Computed values

gray tin (Sn); DFT-PBEsol; Poisson's ratio from the Hill-averaged bulk and shear moduli: 0.281; vL (polycrystal): 3.545 km s⁻¹; speed of sound (shear waves, polycrystal): 1.957 km s⁻¹; Debye temperature (elastic): 198.4 K; vs observed: Debye temperature 210 K (gray, calorimetric, low-temperature limit); Sn (I41/amd): Poisson's ratio 0.33 (293 K, annealed), longitudinal speed of sound 3.43 km/s, transverse speed of sound 1.7 km/s
Zr2GeSiO8 (I-4), neutral oxygen vacancy (V_O) (next to 1 Si), 24-atom cell, chemical potentials of the pure elements; SevenNet-l3i5 (machine-learned potential); ΔEf: 5.73 eV
rock-salt SiC (Fm-3m), (001) surface, 4.1 Å film; DFT-PBE; work function Φ: 4.65 eV; vs observed: SiC (phase not stated): work function 3.5 eV (apparent (Richardson) work function, thermionic emission)
(001) diamond cubic Si surface, H-terminated 16.3 Å slab; HSE06@PBE; theoretical band-gap energy: 1.52 eV; vs observed: bulk Si (cubic, Fd-3m): band gap 1.12 eV (298 K)